formula  symmetry  functional  interband ε2 (3 eV)  interband ε2 (5 eV)
Cu2 Mo1 Pt9  P4/mmm, no. 123  DFT-r2SCAN  16  5.6